{"formula": "F-terminated amorphous HfO₂ (6.7 F nm⁻²)", "case": "surface Hf atom (bonded to 6 O, and to F of the adsorbate; 3.7 Å below the adsorbate-free surface's top heavy atom) beside intact adsorbed SiF4, θ = 0.84 nm⁻²", "xc": "HSE06 ΔSCF on r2SCAN+rVV10 geometries", "remark": "its lab check passed, but had no case like this; one small patch, and a learned potential made the glass; the surface is metastable, as it has a lower form; a bond of the surface opens; less sure for a transition metal in a compound", "core-level Hf 4f7/2 binding-energy shift (relative to the substrate's own line) [eV]": 0.40}
{"formula": "α-cristobalite SiO2(101) with 4.9 single silanols per nm²", "case": "band of the Si-O stretch of OH bonded to Al and Si (one mode per cell) at the reacting site after the step O-SiMe3* + AlMe3 → O-AlMe2* + SiMe4 (earlier: SiMe3(NMe2) binds at O-H and loses NMe2 as HNMe2), 1.6 nm² cell", "xc": "rev-vdW-DF2", "remark": "such values missed their lab check in r2SCAN+rVV10; the product may have lower forms; less sure, as it couples to atoms that were held", "harmonic wavenumber [cm-1]": 799}